| compound | space group | method | result |
|---|---|---|---|
| Pt-Au-Zn compound PtAuZn<sub>2</sub> | Pmmm | r²SCAN | formation enthalpy -0.4 eV/atom |
| Ba-Sr-Ag compound BaSrAg<sub>3</sub> | Cmcm | r²SCAN | unscreened plasma energy of the conduction electrons 3.71 eV; minimum unscreened plasma energy over polarizations 3.21 eV; lowest-energy plasmon 4.25 eV; spectral width of the transmission window above the plasmon 0.00 eV; plasmonic FOM (−Re ε/Im ε) at 633 nm 0.68; absorptance averaged over the solar spectrum in the opaque limit 38 % |
| sodium calcium zinc sulfide Na<sub>2</sub>CaZn<sub>2</sub>S<sub>4</sub> | C2/m | r²SCAN | energy separation ΔE to the next valence band 0.13 eV |
| Rh-Pt-Au compound RhPt<sub>6</sub>Au | C2/m | r²SCAN | DOS(E<sub>F</sub>) (with SOC) 1.34 per eV per atom |
| Ca2CuSi2 | C2/m | r²SCAN | formation enthalpy -0.5 eV/atom |
| TbPd2Ge2 | No. 139 | r²SCAN | intraband plasma frequency 5.50 eV; v<sub>F</sub>,rms 6.88 ×10⁵ m/s; interconnect figure of merit ρλ 11.6 ×10⁻¹⁶ Ω m²; minimum plasma energy ħω_p 4.66 eV; maximum plasma frequency 6.88 eV; ρλ product along the best axis 7.87 ×10⁻¹⁶ Ω m² |
| Ti-Pt-Al compound Ti<sub>2</sub>Pt<sub>3</sub>Al | Cmmm | r²SCAN | shear modulus of elasticity 60.6 GPa; Young's modulus (Y) 165 GPa; Poisson's coefficient ν 0.36; mass density 13 g cm⁻³; K 192 GPa; universal anisotropic index 1.5 |
| Ti<sub>3</sub>CO<sub>3</sub> | P2<sub>1</sub>/m | r²SCAN | intraband plasma frequency 2.02 eV; v<sub>F</sub>,rms 2.60 ×10⁵ m/s; interconnect figure of merit ρλ 35.2 ×10⁻¹⁶ Ω m²; minimum plasma energy ħω_p 1.25 eV; maximum plasma frequency 2.91 eV; ρλ product along the best axis 17.8 ×10⁻¹⁶ Ω m² |
| K<sub>2</sub>Zr(AsO<sub>4</sub>)<sub>2</sub> | P-3 | r²SCAN | electron occupation of the 4p subshell per arsenic atom 1.2; occupied As 4p band center relative to the valence band maximum -4.13 eV; electron occupation of the 2p subshell per oxygen atom 5.0; occupied O 2p band center relative to the valence band maximum -1.77 eV |
| Cu<sub>2</sub>BeGeTe<sub>4</sub> | I-4 | HSE06 | computed minimum vertical gap between the valence and conduction bands 1.03 eV; bandgap calculated with spin–orbit coupling (SOC) 0.47 eV; computed minimum vertical band gap in the presence of SOC 0.79 eV |
| Ca-In-Al compound Ca<sub>6</sub>In<sub>5</sub>Al | Cmmm | r²SCAN | average partial charge on calcium by Bader partitioning 1.30 e; average partial charge on indium by Bader partitioning -1.31 e; average partial charge on aluminum by Bader partitioning -1.27 e |
| GdAu<sub>2</sub>(SO<sub>4</sub>)<sub>4</sub> | C2/m | r²SCAN | effective density of states in the valence band at 300 K 1.2e+20 cm^-3; valence-band separation E<sub>v1</sub> − E<sub>v2</sub> within the VBM spin channel 1.46 eV; absolute energy difference between the majority- and minority-spin VBMs 1.51 eV |
| lithium strontium plutonium chloride LiSrPuCl<sub>6</sub> | P-31c | r2SCAN+rVV10 | NN Li–Cl separation 2.57 Å; NN Pu–Cl separation 2.72 Å; NN Sr–Cl separation 2.89 Å |
| Ba-Mg-Ag compound BaMg<sub>9</sub>Ag<sub>2</sub> | I4<sub>1</sub>/amd | r²SCAN | electric field gradient V<sub>zz</sub> at Ba -1.92 ×10²¹ V/m²; η of the EFG at Ba 0.00; absolute value of eQV_zz/h at the barium nucleus 10.9 MHz; highest-frequency Ba NQR line 5.46 MHz; electric field gradient V<sub>zz</sub> at Ag 2.50 ×10²¹ V/m²; η of the EFG at Ag 0.58 |
| CaH4As2O8 | P-1 | r²SCAN | energy separation ΔE to the next valence band 0.00 eV |
| CH3Cl3Sn | Pnma | r2SCAN+rVV10 shifted to the HSE06 gap | refractive index along the a axis at 589 nm 1.78; refractive index along the b axis at 589 nm 1.74; n (E ∥ c, λ = 589 nm) 1.75 |